First-principles data

reaction Me-amd* → CH3NC(CH3)NCH2* + H* on η2-CuAl(001), Me-amd: N,N'-dimethylacetamidinate by non-spin-polarized r²SCAN+rVV10//rev-vdW-DF2 in VASP (remark: the same calculation in rev-vdW-DF2 missed its lab check; these minima needn't be the lowest) => forward barrier from the local minimum just before the transition state 1.758 eV, reverse barrier from the local minimum just after the transition state 0.886 eV
the reaction Cu(Me-amd)* + H* → Cu* + HMe-amd* on θ-CuAl2(101), HMe-amd: N,N'-dimethylacetamidine, Me-amd: N,N'-dimethylacetamidinate by non-spin-polarized r²SCAN+rVV10//rev-vdW-DF2 in VASP (remark: the same calculation in rev-vdW-DF2 missed its lab check; these minima needn't be the lowest) => forward barrier from the local minimum just before the transition state 1.134 eV, reverse barrier from the local minimum just after the transition state 0.750 eV